When initially clean a-InGaZnO4 after O → 2 Br exchange at 6.0 O sites per nm² (1.16 nm² surface cell) is calculated with rev-vdW-DF2//r2SCAN+rVV10 (remark: a rebuilt layer, which a real surface needn't reach; one patch of a glass that a learned potential made), the modification-induced vacuum level shift, measured against the potential deep inside the slab is 0.51 eV.